| Crystal | Symmetry | Case | Theory | Result |
|---|---|---|---|---|
| Si₂CGe | I-42d | biaxially strained by -2.25% in the (001) plane, cell otherwise fixed | PET-OMat-S (machine-learned potential) | strain-induced change in total energy 14.69 meV atom⁻¹; average in-plane stress (σxx + σyy)/2 (tensile > 0) -7.254 GPa |
| LaNiCu₂ | R-3m | - | DFT-PBEsol | density of states within about 0.2 eV of the Fermi energy 0.845 states/eV per atom; ⟨vF⟩ 2.942 10⁵ m/s; isotropic shear modulus μ (Hill approximation) 21.14 GPa; polycrystalline Young's modulus (Hill) 58.96 GPa; elastic constant C11 168.0 GPa; elastic constant C12 77.68 GPa |
| LaPdP | F-43m | - | AM05 | lowest zone-centre optic mode frequency (negative when imaginary) 117.2 1/cm |
| SnZnS₂ | R3m | - | r2SCAN+rVV10 | unit-cell parameter a 3.805 Å; unit-cell edge length c 23.26 Å; volumetric mass density 4.239 g/cm^3; average nearest-neighbor distance 2.420 Å; minimum first-shell distance around S 2.245 Å; maximum distance from S to its first-shell neighbors 2.595 Å |